Lu2ZnO4 [C2/m], at 300 K
functional: r2SCAN meta-GGA
κ_L,a: 3.6 W/m-K
lattice thermal conductivity κ_l in the b direction: 3.2 W/m-K
phonon thermal conductivity parallel to c: 3.7 W/m-K

SrV2O6 [Pnma], T = 300 K
functional: r2SCAN meta-GGA
κ_L,a: 2.3 W/m-K
lattice thermal conductivity κ_l in the b direction: 6.6 W/m-K
phonon thermal conductivity parallel to c: 1.7 W/m-K

La3Gd5O12 [I212121], T = 300 K
functional: r2SCAN meta-GGA
κ_L,a: 6.6 W/m-K
lattice thermal conductivity κ_l in the b direction: 6.4 W/m-K
phonon thermal conductivity parallel to c: 6.7 W/m-K

o-ErMnO3, T = 300 K
functional: r²SCAN+U
κ_L,a: 4.6 W/m-K
lattice thermal conductivity κ_l in the b direction: 5.6 W/m-K
phonon thermal conductivity parallel to c: 5.2 W/m-K

Ba4Ti3O10 [Fmm2], at 300 K
functional: r2SCAN meta-GGA
lattice component of thermal conductivity (κ_l): 3.5 W/m-K
phonon thermal conductivity of the isotopically pure crystal: 3.5 W/m-K
κ_L at 100 nm grain size: 2.5 W/m-K
phonon thermal diffusivity: 1.4 mm²/s
ρc_v: 2.43 MJ/(m³ K)
specific-heat-weighted anharmonic phonon linewidth in percent of frequency: 4.2

Ag2Sc2ZrS6 [P-31m], at 300 K
functional: r2SCAN meta-GGA
lattice component of thermal conductivity (κ_l): 0.94 W/m-K
phonon thermal conductivity of the isotopically pure crystal: 0.95 W/m-K
κ_L at 100 nm grain size: 0.90 W/m-K
phonon thermal diffusivity: 0.51 mm²/s
ρc_v: 1.85 MJ/(m³ K)
specific-heat-weighted anharmonic phonon linewidth in percent of frequency: 7.1

CoMnCrO4 [P4122], T = 600 K
functional: r²SCAN+U
lattice component of thermal conductivity (κ_l): 14 W/m-K
phonon thermal conductivity of the isotopically pure crystal: 14 W/m-K
κ_L at 100 nm grain size: 8.7 W/m-K
phonon thermal diffusivity: 3.8 mm²/s
ρc_v: 3.69 MJ/(m³ K)
specific-heat-weighted anharmonic phonon linewidth in percent of frequency: 1.2

Ga2AlTe3 [C2/m], at 300 K
functional: r²SCAN+rVV10
κ_L,a: 2.0 W/m-K
lattice thermal conductivity κ_l in the b direction: 10 W/m-K
phonon thermal conductivity parallel to c: 2.5 W/m-K

MnOF [C2/m], T = 300 K
functional: r²SCAN+U
κ_L,a: 5.4 W/m-K
lattice thermal conductivity κ_l in the b direction: 19 W/m-K
phonon thermal conductivity parallel to c: 23 W/m-K

Cu2MoO5 [C2/m], T = 300 K
functional: r2SCAN meta-GGA
lattice component of thermal conductivity (κ_l): 1.9 W/m-K
phonon thermal conductivity of the isotopically pure crystal: 1.9 W/m-K
κ_L at 100 nm grain size: 1.6 W/m-K
phonon thermal diffusivity: 0.79 mm²/s
ρc_v: 2.40 MJ/(m³ K)
specific-heat-weighted anharmonic phonon linewidth in percent of frequency: 5.8

beta-CrAsO4, T = 300 K
functional: r²SCAN+U
lattice component of thermal conductivity (κ_l): 18 W/m-K
phonon thermal conductivity of the isotopically pure crystal: 18 W/m-K
κ_L at 100 nm grain size: 9.7 W/m-K
phonon thermal diffusivity: 6.9 mm²/s
ρc_v: 2.56 MJ/(m³ K)
specific-heat-weighted anharmonic phonon linewidth in percent of frequency: 1.1

ScIn3S6 [R3], T = 600 K
functional: r2SCAN meta-GGA
κ_L,a: 1.4 W/m-K
lattice thermal conductivity κ_l in the b direction: 1.4 W/m-K
phonon thermal conductivity parallel to c: 1.6 W/m-K

Y2Ag2Te3Se [Cm], T = 300 K
functional: r²SCAN+rVV10
κ_L,a: 0.87 W/m-K
lattice thermal conductivity κ_l in the b direction: 0.82 W/m-K
phonon thermal conductivity parallel to c: 0.78 W/m-K

ThWO4(TeO3) [P21/c], T = 600 K
functional: r2SCAN meta-GGA
lattice component of thermal conductivity (κ_l): 1.3 W/m-K
phonon thermal conductivity of the isotopically pure crystal: 1.3 W/m-K
κ_L at 100 nm grain size: 1.3 W/m-K
phonon thermal diffusivity: 0.47 mm²/s
ρc_v: 2.80 MJ/(m³ K)
specific-heat-weighted anharmonic phonon linewidth in percent of frequency: 6.4

BaSiS3 [C2/c], T = 300 K
functional: r²SCAN+rVV10
lattice component of thermal conductivity (κ_l): 1.1 W/m-K
phonon thermal conductivity of the isotopically pure crystal: 1.2 W/m-K
κ_L at 100 nm grain size: 0.75 W/m-K
phonon thermal diffusivity: 0.93 mm²/s
ρc_v: 1.24 MJ/(m³ K)
specific-heat-weighted anharmonic phonon linewidth in percent of frequency: 3.4

Ba3Sr4O7 [Immm], at 300 K
functional: r2SCAN meta-GGA
κ_L,a: 2.5 W/m-K
lattice thermal conductivity κ_l in the b direction: 2.2 W/m-K
phonon thermal conductivity parallel to c: 2.0 W/m-K